Ru₂CoNi₂Al₅ in P4/mmm was studied in r2SCAN+rVV10, where its density of states within about 0.4 eV of the Fermi level equals 0.429 states/eV per atom, its spin polarisation near the Fermi level equals 6.69 % and its largest spin moment on one atom equals 0.717 μB.
A neutral aluminum-on-copper antisite defect (Al(Cu)) (site 1 of 5) in Ca₂Cu₇Al₃ in P2/m (relative to the pure elements, supercell of 24 atoms) was studied in MACE-MPA-0 (machine-learned potential), where its formation energy equals -0.4 eV.
Within rev-vdW-DF2, Ti₄CoCu₃ in I4mm is found to have a density of states within about 0.4 eV of the Fermi level of 0.931 states/eV per atom.
Within HSE12s, bismuth indate in R3c is found to have a theoretical band gap of 4.3 eV.
A neutral O interstitial in Ti4GaAlN2 in P-6m2 (32-atom cell) was studied in LDA, where its density of states within about 0.4 eV of the Fermi level equals 0.424 states/eV per atom.
Within r2SCAN+D3(BJ), a neutral tin vacancy defect (v(Sn)) in SnPtSSe₃ in P3m1 (supercell size: 24 atoms) is found to have a density of states within about 0.4 eV of the Fermi level of 0.522 states/eV per atom.
The (11-20) surface of Al2B2P3Sb in R3m (5.5 Å film) was studied in HLE17, where its work function equals 6.0 eV.
Within r2SCAN+SOC, antimony incorporated on the germanium sublattice (Sb(Ge)) in Pt₃Ge₂Si₂ in P1̄ (1 out of 10) is found to have a density of states within about 0.4 eV of the Fermi level of 0.282 states/eV per atom.